DFT results

At the BLYP level, Li2MgBr2Cl2 (Cmmm) (remark: doubtful: it includes the strain energy of another functional's geometry) shows an energy relative to the composition-weighted average of Li2MgBr4 and Li2MgCl4 in their Cmmm forms of 10.32 meV/atom.